At the PET-OMAD-S (machine-learned potential) level, ZrZnAg2 (space group I-4m2) shows a shear modulus (Hill average) of 29.99 GPa, a Young's modulus (Hill average) of 82.78 GPa, an elastic constant C11 of 175.2 GPa, an elastic constant C12 of 62.45 GPa, an elastic constant C13 of 107.7 GPa and an elastic constant C33 of 130.7 GPa. At the PET-OMat-S (machine-learned potential) level, MgScPdNi (space group F4̄3m) shows a shear modulus (Hill average) of 31.46 GPa, a Young's modulus (Hill average) of 85.57 GPa, an elastic constant C11 of 121.8 GPa, an elastic constant C12 of 91.82 GPa, an elastic constant C44 of 51.48 GPa and a Poisson's ratio (Hill average) of 0.360. According to PET-OMAD-S (machine-learned potential), ScAl2Si2 (space group P-3m1) has a shear modulus (Hill average) of 41.76 GPa, a Young's modulus (Hill average) of 107.4 GPa, an elastic constant C11 of 131.2 GPa, an elastic constant C12 of 65.60 GPa, an elastic constant C13 of 55.89 GPa and an elastic constant C33 of 137.2 GPa. According to SevenNet-0 (machine-learned potential), VMo₂AlC₂ (space group P6₃/mmc) has a shear modulus (Hill average) of 53.28 GPa, a Young's modulus (Hill average) of 147.2 GPa, an elastic constant C11 of 275.3 GPa, an elastic constant C12 of 173.1 GPa, an elastic constant C13 of 167.0 GPa and an elastic constant C33 of 299.3 GPa.